Compound & Space group & System & Theory & Remark & Result \\
\hline
OH-terminated amorphous SiO$_2$ (4.1 OH nm⁻²) & - & bis(ethylcyclopentadienyl)ruthenium adsorbed on a full inhibitor layer of butyl(dimethylamino)dimethylsilane (bound by SiMe2(nBu)(NMe2) + H* → SiC6H15* + C2H7N; 2.1 per nm²), slab cell with a surface area of 1.45 nm² & optB88-vdW//r2SCAN+rVV10 & not checked against measurements; one patch of a glass that a learned potential made; the slab has a lower form & ΔE$_{ads}$ for the molecularly adsorbed state (negative = stable) -0.98 eV \\
Sm-doped m-Hf$_{0.5}$Zr$_{0.5}$O$_2$ (P21/c), 18.8 cat% Sm, with 4.69% compensating O vacancies & - & cell and ions relaxed to zero stress, single Hf$_{13}$Zr$_{13}$Sm$_6$O$_{61}$ SQS cell & r2SCAN+rVV10 & - & mean static k value at fixed strain 18.3; smallest principal static relative permittivity, strain-clamped 16.2; intermediate principal component of the static permittivity tensor (clamped) 19.0; largest principal static relative permittivity ε^S 19.9 \\
cubic Al$_3$Sc (scandium trialuminide) & Pm$\bar{3}$m & lanthanum incorporated on the scandium sublattice ($\mathrm{La_{Sc}}$) & PBEsol on r2SCAN geometries & not checked against measurements & heat of solution of lanthanum (references: bulk La and bulk Sc) 1.17 eV \\
anatase-TiO$_2$ (101) surface without adsorbates & - & reaction HfCl3* → HfCl2* + Cl* (further dissociation; following HfCl4 → HfCl3* + Cl*; the grafted Hf is bonded to three O of the surface), lateral cell area of 1.16 nm² & RPBE//r2SCAN+rVV10 & not checked against measurements & reaction energy ΔE 0.17 eV; ΔE$_r$ (product at best site found) -0.08 eV \\